{"compound": "magnesium cyanamide", "space_group": "R-3m, No. 166", "system": "arsenic substituting for nitrogen (AsN), 1/32 substitution", "method": "DSH", "calculated widest gap near the Fermi level [eV]": 5.486, "calculated gap between filled and empty levels [eV]": 5.486}
{"compound": "LaN₂OTa", "space_group": "Fmm2, No. 42", "system": "phosphorus substituting for nitrogen (PN) (6-fold site), 1/16 substitution", "expt.": "undoped LaN2OTa (phase not stated): optical gap = 2.0 eV (powder, diffuse reflectance onset)", "method": "DFT-r2SCAN", "calculated widest gap near the Fermi level [eV]": 1.100, "calculated gap between filled and empty levels [eV]": 1.100}
{"compound": "Ga4Al2AsSb5", "space_group": "P1", "method": "DFT-r2SCAN", "lattice constant a [Å]": 6.067, "lattice constant b [Å]": 7.428, "lattice constant c [Å]": 8.578}
{"compound": "tetragonal SFRO", "method": "DFT-PBEsol", "remark": "doubtful", "density of states within about 0.4 eV of the Fermi level [states/eV per atom]": 0.331, "spin polarisation near the Fermi level [%]": -64.32, "largest spin moment on one atom [μB]": 3.526}